{"compound": "amorphous 1:1:2 indium-gallium-zinc oxide", "system": "O atom (bonded to 1 In and 2 Ga; 3.28 Å from the defect) at an O vacancy (charge +2; the missing O was bonded to 1 In, 1 Ga and 2 Zn; nearest metals Zn at 2.4 Å, In at 2.5 Å, Zn at 2.7 Å, Zn at 2.9 Å and Ga at 3.0 Å)", "method": "LAK on r2SCAN geometries", "remark": "such values missed their lab check; a learned potential made the glass; includes a lasting rearrangement of the glass", "¹⁷O QCC (C_Q) [MHz]": 4.77}
{"compound": "H-transfer step from adsorbed COOH to the Ru(10-11) surface, COOH* → CO2* + H*", "method": "optB88-vdW//rev-vdW-DF2", "remark": "not checked against measurements", "reaction energy with each species adsorbed separately [eV]": -0.28}
{"compound": "H at the coincidence interface of Cu(111) with Si-terminated 3C-SiC(111)", "system": "one solute atom per 0.72 nm², matched at 13:9 surface cells, rotated by 13.9°, SiC strained by -1.4% and -1.4%", "method": "r²SCAN", "remark": "this method missed its lab check; an idealized interface, with no sites tried inside the SiC; the conductor would break within itself first; includes a transfer of charge that parted faces wouldn't have", "solute-induced change in the work of separation per solute atom in the Rice-Wang model, solute on the SiC side after fracture (negative = embrittling) [eV]": -1.82, "solute-induced change in the work of separation per unit area, with the solute left on the SiC fracture surface [J/m^2]": -0.41}
{"compound": "amorphous ZrO2", "system": "reaction Zr-O + H2 → Zr-H + H-O of one molecule with one Zr-O bond, at one 2.02 Å bond picked as typical, with the attacked Zr bonded to 7 O, and the leaving O to 3 Zr at angles of 107° and 145° to the bond, with the molecule beside it, before it reacts", "method": "r2SCAN+rVV10", "remark": "a learned potential made the glass", "net Bader charge of the zirconium atom under attack [e]": 2.66, "Bader charge q(O) of the leaving atom [e]": -1.29, "QTAIM charge of the molecule's attacking H atom [e]": -0.04, "net atomic charge of the transferred H from Bader analysis [e]": 0.00}